Simulation summary

Q: What does PET-OMat-S (machine-learned potential) give for Ta₅VCo₁₀ (Immm) (+3% isotropic strain within the (001) plane)?
A: The volume is 13.3 Å³/atom.